We ran MACE-MPA-0 (machine-learned potential) on RuSnPb7 (P-6) (remark: doubtful: the cell and its end members may not have kept one structure) and found that its excess enthalpy over a mechanical mixture of P-62m RuSn8 and P-62m RuPb8 is 24.11 meV/atom.